Calculated properties

clean β-Si3N4(0001) surface, Si atom (in C8H19N2Si; bonded to H and 2 N, and to N of the surface) of reacted SiH2(NHtBu)2 (split into C8H19N2Si (on N and Si), H (on Si) and 2 × H (on N)), coverage 0.67 per nm²
functional: PBEsol ΔSCF on r2SCAN+rVV10 geometries
remark: its lab check passed, but had no case like this; the surface is metastable, as it has a lower form; other products may be lower
Si 2p3/2 BE (vs. E_vac of the adsorbate-free surface, one-point calibration to experiment): 107.04 eV
Si 2p3/2 CLS relative to the substrate component: 0.31 eV

(2×1)-reconstructed Si(100) surface with each dimer atom capped by one H, surface Si atom (bonded to H and 2 Si; level with the adsorbate-free surface's top heavy atom) beside adsorbed atomic F, coverage 0.85 per nm²
functional: r2SCAN ΔSCF on r2SCAN+rVV10 geometries
remark: its lab check passed, but had no case like this; a bond of the surface opens
Si 2p3/2 BE (vs. E_vac of the adsorbate-free surface, one-point calibration to experiment): 104.06 eV
Si 2p3/2 CLS relative to the substrate component: 0.21 eV
Si 2p3/2 core-level shift excluding final-state screening, relative to the same line of the substrate: 0.10 eV
Si 2p3/2 XPS shift due to final-state effects, measured from the substrate's own peak: 0.11 eV